Calculated properties

At the HISS level, a (001) surface slab of ZrGa$_{2}$Al$_{3}$ (ca. 12 Å thick, in the ordered crystal's own setting, outermost Al sites occupied by In) (remark: doubtful) shows a work function of 4.0 eV.